Co6NiRh in P-6m2 | r2SCAN meta-GGA | ε2^inter(3 eV): 15 | ε2^inter(5 eV): 5.5
SrCuIrO6 in C2, #5 | r2SCAN meta-GGA | shear modulus μ: 33.6 GPa | modulus of elasticity in tension: 89.3 GPa | negative ratio of transverse to axial strain: 0.33 | density: 5.99 g/cm3 | modulus of hydrostatic compression: 83.1 GPa | elastic anisotropy index Aᵁ: 1.0
La2Rh4InGe3 in P-4m2, #115 | r2SCAN meta-GGA | R(450 nm): 47 % | R(550 nm): 51 % | R(633 nm): 49 % | R(650 nm): 50 %
SrFe2F6 in C2/m, #12 | r2SCAN+U | NN Fe–F separation: 1.97 angstrom | NN Sr–F separation: 2.43 angstrom
C7H7IN2O in C2/c, #15 | r2SCAN+rVV10 | NN H–N separation: 1.02 angstrom | NN C–H separation: 1.08 angstrom | NN C–O separation: 1.24 angstrom | C–C nearest-neighbor distance: 1.39 angstrom | NN C–I separation: 2.10 angstrom
Y2MnCu3Ga4 in P-4m2 | r2SCAN meta-GGA | plasma frequency: 4.39 eV | r.m.s. Fermi speed: 5.49 ×10⁵ m/s | ρλ: 15.0 ×10⁻¹⁶ Ω m² | smallest principal plasma frequency: 1.93 eV | ωp,max: 5.20 eV | product of bulk resistivity and mean free path (ρ0λ) along the optimal axis: 10.9 ×10⁻¹⁶ Ω m²
ZrRh2Cu in P4/mmm, #123 | r2SCAN meta-GGA | elastic stiffness C11: 284 GPa | elastic stiffness C12: 144 GPa | elastic stiffness C13: 164 GPa | elastic stiffness C33: 285 GPa | elastic stiffness C44: 103 GPa | elastic stiffness C66: 115 GPa
Tl(IO3)3 in R-3, #148 | r2SCAN+rVV10 | pressure coefficient of the band gap dE_g/dP: 32.8 meV/GPa | calculated V(dE_g/dV): -1.25 eV | calculated change in the smallest direct energy gap per unit volumetric strain: -1.38 eV | modulus of hydrostatic compression: 38.1 GPa